Calculated properties

an isolated pair of neutral Ba and Au atoms, lowest electronic state found, head-on collision, by centre-of-mass energy by scalar-relativistic CCSD(T) (remark: not checked against measurements) → distance of closest approach (at 1000 eV) 0.782 Å, distance of closest approach (at 3000 eV) 0.575 Å
substitutional Si on the C site near the SiO2/4H-SiC(11-20) interface, 0.3 Å into the 4H-SiC from interface 2, at a site bonded to 1 O + 3 Si by TASK (remark: one site in one model; the same calculation in HSE06 missed its lab check) → transition level above valence band of 4H-SiC (+1/0) 1.00 eV
loss of one F atom from adsorbed CF2C(O)CC(CF3)O to the surface, forming CF3C(O)CC(CF)O* and F*, on Al-terminated CuAl2(001) (θ phase) by harmonic transition-state theory on r²SCAN+rVV10//rev-vdW-DF2 (remark: the same calculation in rev-vdW-DF2 missed its lab check on barriers; the surface itself rearranges) → log10 of the forward rate constant in s⁻¹ (200 °C) 10.2, log10 of the forward rate constant in s⁻¹ (300 °C) 10.6, log10 of the forward rate constant in s⁻¹ (400 °C) 11.0, log10 of the backward rate constant in s⁻¹ (300 °C, per site at unit coverages) -6.6
Si(100)-(2×1):H with H–Si–Si–H dimers, O atom (in C4H10AlO; bonded to C and Al) of the adsorbed product of the step Si-H* + AlMe2(OiPr) → Si-AlMe(OiPr)* + CH4, coverage = 0.85/nm2 by HSE06 ΔSCF on r²SCAN+rVV10 geometries (remark: its lab check passed, but had no case like this; the product may have lower forms) → core-level O 1s binding energy (from the vacuum level of the adsorbate-free surface, calibrated to one measured line) 535.71 eV
clean AlAs(110), reaction Mg (adatom) + Al (top layer) → Mg (top layer) + Al (adatom) (an adatom's exchange into the top layer), 1.36 nm² cell by r²SCAN+rVV10 (remark: not checked against measurements; its electronic state is in doubt) → activation barrier 1.76 eV, reverse barrier 1.23 eV
exit-channel complex of the protolysis Rh(CH2CHCH2)(CO)2(g) + CH3OH(g) → Rh(CH3O)(CO)2(g) + CH3CHCH2(g), spin multiplicity 1 by ωB97X-D3(BJ) → H-C distance (bond that the reaction forms) 1.10 Å, H-C Mayer bond order (bond that the reaction forms) 0.96
pristine Cu(111), benzoic acid adsorbed, in-plane cell area 0.88 nm² by RPBE//r²SCAN+rVV10 (remark: not checked against measurements) → molecular adsorption energy (negative if bound) 0.73 eV
amorphous SiO2 with a surface OH density of 4.1 nm⁻², etch step (*O)SiF3 + COF2(g) → *OCOF + SiF4(g) (COF2 breaking the last Si-O back bond; once the site has reacted with 2 HF), Si center with bond distances of 1.56, 1.57 and 1.57 Å to F and 1.60 Å to O before reaction, 1.60 Å bond cleaved, 1.45 nm² simulation cell by HSE06-D3(BJ)//r²SCAN+rVV10 (remark: one patch of a glass that a learned potential made; one site of one small amorphous model; the surface is metastable, as it has a lower form) → theoretical gap of the thin slab with its surface states (before the step) 7.53 eV, highest occupied level of the slab (before the step, relative to vacuum) -9.13 eV, lowest unoccupied level of the slab (before the step, relative to vacuum) -1.60 eV, theoretical gap of the thin slab with its surface states (at the transition state) 7.36 eV, theoretical gap of the thin slab with its surface states (after the step, with any gaseous product gone) 7.37 eV, highest occupied level of the slab (after the step, with any gaseous product gone, relative to vacuum) -8.88 eV
CuAl (space group C2/m), Al on Cu's site, the 4i Cu site whose nearest neighbor is Al at 2.38 Å, cell with β = 125° by LAK + defect scattering theory (remark: not checked against measurements) → residual resistivity in the dilute limit (averaged over directions) 2.72 μΩ cm per at.%
bare, unpassivated (10-10) AlN, surface Al atom (bonded to 4 N, and to Al of the adsorbate; 1.1 Å below the adsorbate-free surface's top heavy atom) beside intact adsorbed AlCl3, coverage = 1.08/nm2 by HSE06 ΔSCF on r²SCAN+rVV10 geometries (remark: its lab check passed, but had no case like this; at best metastable, as a reacted form is lower) → core-level Al 2p3/2 binding-energy shift (relative to the substrate's own line) 0.08 eV
bare TiN(100), reaction butanal → C4H7O* + H* (by C-H scission, with the H going to the surface's N), 1.16 nm² cell by r²SCAN+rVV10 → Bader charge of the reacting Ti atom at the transition state 1.84 e, Bader charge of the reacting N atom at the transition state -1.73 e, Bader charge of the reacting C atom at the transition state -0.23 e, Bader charge of the reacting H atom at the transition state 0.30 e
pair of neutral K and Re atoms in vacuum, lowest electronic state found, positive when Re carries the partial positive charge by scalar-relativistic r²SCAN → dipole moment (2.2 Å apart) -6.14 D, dipole moment (2.4 Å apart) -6.49 D, dipole moment (2.6 Å apart) -6.81 D, dipole moment (2.8 Å apart) -7.16 D
reaction Ru(acac)* + O* → Ru* + CH3C(O)2CHC(CH3)O* on Ru(10-11), acac: acetylacetonate by r²SCAN+rVV10//rev-vdW-DF2 (remark: the same calculation in rev-vdW-DF2 missed its lab check; close to its periodic image, so may depend on the cell's size; the saddle is only one stage's, and another may be higher; the barrier may be too low, as DFT didn't follow the whole path; DFT didn't follow the whole path; the saddle is mainly another motion than the bond's breaking) → activation barrier from the separately adsorbed reactants 2.10 eV
the gas-phase dissociative ionization e⁻ + MoCl(OH) → Mo(OH) + Cl⁺ + 2 e⁻ by r²SCAN-D4//ωB97X-D3(BJ) (remark: not checked against measurements) → thermochemical threshold energy at 0 K 17.26 eV
gas-phase reaction Te(OEt)2 → Te(OH)(OEt) + C2H4 by transition-state theory on ωB97M-V//PBE0-D3(BJ) (remark: not checked against measurements) → log10 of the high-pressure rate constant in s⁻¹ (200 °C) -13.5, log10 of the high-pressure rate constant in s⁻¹ (300 °C) -8.6, log10 of the high-pressure rate constant in s⁻¹ (400 °C) -5.1
gaseous Rh(OMe)3, name: trimethoxorhodium by ωB97M-V//ωB97X-D3(BJ) → change in the cation's energy on relaxing from the neutral's geometry -0.53 eV, change in the anion's energy on relaxing from the neutral's geometry -1.23 eV
substitutional Ta at the Mo site in a freestanding 2H-MoS2 monolayer under a tensile biaxial strain of 4% by HSE06 (remark: such sites, shapes and spins missed their lab check) → net spin moment (charge -1) 0.0 μB, distance from the Ta atom to its nearest neighbour, S (charge -1) 2.46 Å, Bader charge of the Ta atom (charge -1) 1.94 e
low-density a-InGaZnO4 model with ρ = 5.24 g·cm⁻³, 24 Ga atoms, quenched, defect-free, sample ID 5 by r2SCAN (remark: not checked against measurements; a learned potential made the glass) → standard deviation over atoms of the initial-state Ga 1s shift 0.30 eV, lowest initial-state Ga 1s binding-energy shift (relative to their mean) -0.80 eV, highest initial-state Ga 1s binding-energy shift (relative to their mean) 0.46 eV
gas-phase reaction Rh(CH2CHCH2)(CO)2 → Rh(CO)2 + CH2CHCH2 by a collision-limit estimate on r²SCAN-D4//PBE0-D3(BJ) with Lindemann falloff (remark: not checked against measurements) → log10 of an upper bound on the rate constant in s⁻¹ (300 °C, in 100 Pa of N2) -8.1
a-GaZnO (Ga:Zn = 2:1), Ga atom (neighbours O at 1.84, 1.88, 1.90 and 1.92 Å; nearest metal Ga at 3.02 Å; 6.54 Å from the defect) at an O vacancy (charge +1; the missing O was bonded to 3 Ga; nearest metals Ga at 1.5 Å, Ga at 2.2 Å, Ga at 2.6 Å, Zn at 3.3 Å and Ga at 3.3 Å) by HSE06 on r²SCAN geometries (remark: not checked against measurements; a learned potential made the glass; this method's Ga and In couplings were 30 to 70% too small in two measured radicals; the isotropic part lacks core polarization; this form is never the stable one in HSE06) → isotropic ⁶⁹Ga hyperfine coupling 147 MHz, principal ⁶⁹Ga hyperfine value (smallest in size) 142 MHz, principal ⁶⁹Ga hyperfine value (middle in size) 142 MHz, principal ⁶⁹Ga hyperfine value (largest in size) 157 MHz
beta-trisilicon tetranitride, Re_Si center, overall spin moment 2 μB when the defect charge is -5, 1 μB when it is -6 by DD-r²SCAN (remark: an unsure charge correction; such values missed their lab check) → emission width at 0 K (hole capture at charge -6) 0.50 eV
cubic gold dialuminide(100) (space group Fm-3m, #225), fluorite-type structure, 18.0 Å slab, with a stepped cut in a cell of 4.25 × 8.49 Å, for the outermost Au atom by r2SCAN → Bader charge -1.80 e, shortest Au-Al distance 2.457 Å
cuprite (red copper oxide), Mg_Cu center by DD-RSH-CAM (remark: a further charge may be stable; this method missed its lab check) → highest stable charge 1 e, lowest stable charge 0.00 e
elementary step *Al(CH3CH(CH2)CH3)(Me-amd) → *Al(CH3CH(CH2)CH3) + *Me-amd on the Al/Co termination of CoAl(110), Me-amd: N,N'-dimethylacetamidinate by harmonic transition-state theory on optB88-vdW//rev-vdW-DF2 (remark: the same calculation in rev-vdW-DF2 missed its lab check on barriers) → log10 of the forward rate constant in s⁻¹ (200 °C) 8.9, log10 of the forward rate constant in s⁻¹ (300 °C) 9.4, log10 of the forward rate constant in s⁻¹ (400 °C) 9.7, log10 of the backward rate constant in s⁻¹ (300 °C, per site at unit coverages) 9.5